At the r²SCAN on r²SCAN+rVV10 geometries level, a Sn atom (in C8H26N4Sn; bonded to 4 N, and to Ge of the surface) of reacted Sn(NMe2)4 (turned into C8H26N4Sn (with H2 from the slab, on Ge)) on Si0.5Ge0.5(100), with OH on each dimer's Si and H on its Ge, on alternate sides of the row (coverage 0.82 per nm²) (remark: one random arrangement of the alloy; other products may be lower) shows an atoms-in-molecules (AIM) charge on Sn in the ground state of 1.59 e, a final-state Bader charge of Sn, including the core-hole charge of 1.69 e and a gain in QTAIM electron population of the adsorbate due to the core hole (exaggerates the charge transfer) of 0.48.